| compound | symmetry | theory | mean Br–neighbor distance (4 nearest neighbors) [Å] |
|---|---|---|---|
| Li2Ca2Br3Cl3 | P1 | DFT (r2SCAN) | 2.832 |